{"formula": "KIn4I5", "sg": "I4/m", "xc": "r2SCAN+rVV10", "hole effective mass (harmonic mean over directions) [mₑ]": 0.442}
{"formula": "triclinic ZnTaVO₆", "sg": "P1", "xc": "AM05", "calculated energy gap [eV]": 2.6}
{"formula": "orthorhombic Fe₂Co₂Ni₃Pt", "sg": "Fmmm", "xc": "PBEsol", "net magnetic moment μ [μ_B/atom]": 1.4}
{"formula": "orthorhombic SrSbO₂Cl", "sg": "Cmcm", "xc": "MACE-MPA-0 (machine-learned potential)", "enthalpy of formation [eV atom⁻¹]": -2.3}
{"formula": "cubic MgZrAuZn", "sg": "F4̄3m", "xc": "PET-OMat-S (machine-learned potential)", "remark": "without LO-TO splitting", "top zone-centre optical mode [cm^-1]": 236}
{"formula": "CdHgZn2Te4", "sg": "Cm", "case": "+1% uniaxial strain along [100]", "xc": "PET-OMat-S (machine-learned potential)", "lowest ω_opt(Γ) (< 0 if imaginary) [cm^-1]": 25.59}
{"formula": "SrGaSi", "sg": "Pmmm", "xc": "rVV10", "density of states within about 0.2 eV of the Fermi energy [states/eV per atom]": 0.389}
{"formula": "monoclinic ordered HfS₁.₂₅Te₀.₇₅", "sg": "Pm", "case": "uniaxial strain ∥ [100]: -0.8%", "xc": "r2SCAN+D3(BJ)", "unit cell dimension a [Å]": 6.423, "unit-cell parameter b [Å]": 3.764, "lattice constant c [Å]": 12.82, "density [g cm⁻³]": 6.743, "avg. NN distance r_NN [Å]": 2.614, "shortest bond length from Te to its first coordination sphere [Å]": 2.865}
{"formula": "orthorhombic NaO₈", "sg": "F222", "xc": "PBEsol", "calculated energy gap [eV]": 0.0}
{"formula": "CsCl-type RuSi", "sg": "Pm-3m", "case": "-3.6% uniaxial strain along [111], other dimensions held", "xc": "PET-OMAD-S (machine-learned potential)", "remark": "without LO-TO splitting", "top zone-centre optical mode [cm^-1]": 333}
{"formula": "tetragonal BaZn₃Si", "sg": "I4mm", "xc": "r2SCAN", "ρλ along the c-axis [10⁻¹⁶ Ω m²]": 17.94}
{"formula": "orthorhombic InB₆P₇", "sg": "Imm2", "xc": "MACE-MPA-0 (machine-learned potential)", "Hill shear modulus [GPa]": 58.40, "aggregate Young's modulus Y (VRH) [GPa]": 150.3, "Hill-averaged Poisson ratio": 0.287, "empirical Vickers hardness estimate [GPa]": 8.818, "longitudinal wave velocity of the polycrystalline aggregate [km/s]": 7.383, "polycrystalline shear wave velocity [km/s]": 4.038}
{"formula": "orthorhombic ordered Si₀.₅Ge₀.₁₂₅Sn₀.₃₇₅", "sg": "Cmm2", "case": "+4.5% biaxial strain parallel to (001)", "xc": "PET-MAD-S 1.6 (machine-learned potential)", "lowest ω_opt(Γ) (< 0 if imaginary) [cm^-1]": 69.56}
{"formula": "tetragonal MgScCu", "sg": "I4mm", "xc": "r2SCAN+rVV10", "enthalpy of formation [eV atom⁻¹]": -0.1}
{"formula": "tetragonal Pb₃SnSeTe₃", "sg": "P4/mmm", "xc": "LDA", "remark": "without LO-TO splitting", "top zone-centre optical mode [cm^-1]": 121}
{"formula": "rhombohedral BaPtF₆", "sg": "R3̄m", "xc": "AM05", "calculated energy gap [eV]": 2.5}